When an Oᵢ⁰ center in ordered In₀.₅Al₀.₅N [I4̄2d] (32-atom cell, from the pure elements) is calculated with r2SCAN (remark: doubtful: it includes the strain energy of another functional's geometry), the formation energy E_f is 1.2 eV.
When a Ge_Te⁰ center (next to 3 Bi and 3 Ge) in a sheet of ScGeBiTe₄ (28-atom cell, from the pure elements) is calculated with r2SCAN, the formation energy E_f is 2.1 eV.